{"formula": "the reaction Ru(C6H6)(chd)(g) + 1/2 O2(g) → Ru(s) + 2 C6H6(g) + H2O(g)", "case": "chd: 1,3-cyclohexadiene", "xc": "optB88-vdW//rev-vdW-DF2", "remark": "this method missed its lab check, putting depositions too far uphill", "ZPE-uncorrected reaction energy (electronic energies only) [eV]": -3.56, "free energy of reaction, ΔGr, at 200 °C and a partial pressure of 1 bar for each gas [eV]": -4.65, "free energy of reaction, ΔGr, at 300 °C and a partial pressure of 1 bar for each gas [eV]": -4.87, "free energy of reaction, ΔGr, at 400 °C and a partial pressure of 1 bar for each gas [eV]": -5.09}